At the rev-vdW-DF2 level, PbPt2S3Se3 in Cm shows a calculated band-gap energy of 0.00 eV.

According to DFT (PBEsol), Mn3Cr5Fe3Si5 in R3m ((0001) in-plane biaxial strain of -3%) (remark: doubtful: the cells may be in different spin or electronic states, so their differences needn't come from the stated change) has a near-Fermi-level density of states (DOS, window half-width ≈ 0.4 eV) of 0.901 states/eV per atom.

According to DFT (r2SCAN), Sc3Hf2ZrIr6 in Cmmm has a near-Fermi-level density of states (DOS, window half-width ≈ 0.4 eV) of 0.507 states/eV per atom.

According to r2SCAN+rVV10, WTa2Al8 in C2/m (under uniaxial strain of -3% in the [001] direction) has a near-Fermi-level density of states (DOS, window half-width ≈ 0.4 eV) of 0.347 states/eV per atom.